{"formula": "Y5Au2", "sg": "C2/c", "xc": "r2SCAN, with independent particles", "Im(ñ) of the film at 248 nm": 1.40, "film refractive index at 248 nm": 1.67}
{"formula": "Sc4C3", "sg": "I-43d, No. 220", "xc": "r2SCAN with the gap of HSE06, with independent particles", "Im(ñ) of the film at 248 nm": 2.02, "film refractive index at 248 nm": 2.58}